First-principles data

Task: estimate the r²SCAN result for TiTaNbMo3 in Cmm2 (+2.25% shear strain between [001] and [010]).
Answer: density of states within about 0.2 eV of the Fermi level 0.913 states/eV per atom, energy relative to the unstrained cell 2.147 meV/atom and shear stress 1.883 GPa

Task: estimate the LDA result for TaVS5 in Pm (9 GPa).
Answer: density of states within about 0.2 eV of the Fermi level 0.533 states/eV per atom

Task: estimate the MS2 result for BiS in Fm-3m.
Answer: density of states within about 0.2 eV of the Fermi level 0.740 states/eV per atom and mean Fermi velocity 8.141 10⁵ m/s

Q: What does PBEsol give for Ni2CuZn3 in P4/mmm (+1% biaxial strain in the (110) plane)?
A: The density of states within about 0.2 eV of the Fermi level is 0.355 states/eV per atom, the energy relative to the unstrained cell is 1.531 meV/atom and the mean in-plane stress, positive in tension is 2.008 GPa.

Task: estimate the PBE result for ScFePd in Imma (fixed ScRuPd cell).
Answer: density of states within about 0.2 eV of the Fermi level 0.925 states/eV per atom, spin polarisation near the Fermi level -47.00 % and largest spin moment on one atom 2.516 μB

Q: What does PBEsol give for MoSiC2 in P3m1 ((0001)-plane biaxial strain: +1.5%)?
A: The density of states within about 0.2 eV of the Fermi level is 0.438 states/eV per atom.

Q: What does r²SCAN give for Fe3Ni3C2 in C2?
A: The density of states within about 0.2 eV of the Fermi level is 0.591 states/eV per atom, the spin polarisation near the Fermi level is -31.70 % and the largest spin moment on one atom is 2.519 μB.

Q: What does r2SCAN+rVV10 give for WTi3 in R-3m?
A: The density of states within about 0.2 eV of the Fermi level is 1.704 states/eV per atom and the mean Fermi velocity is 2.784 10⁵ m/s.